DFT results

YCoGe (Pnma), neutral Y monovacancy
functional: r²SCAN
change in total supercell magnetisation on introducing a vacancy: 0.61 Bohr magnetons

Ba₇Sr₈MoO₁₆ (C2/m)
functional: r²SCAN
mean atomic volume: 19 Å³/atom

Ba₈Sr₂Au₃WO₁₆ (P4̄m2)
functional: HSE06
computed band-gap energy: 1.4 eV

Y₂Ni₉Ga (Cmmm), (010)-oriented surface
functional: r²SCAN
surface energy γ: 1.9 J/m^2